DFT results

Crystal; Functional; Remark; Thermodynamic energy threshold E_thr at 0 K [eV]
gas-phase dissociative ionization e⁻ + SnMe3Cl → SnMe3⁺ + Cl + 2 e⁻; CCSD(T)//ωB97X-D3(BJ); not checked against measurements; 10.63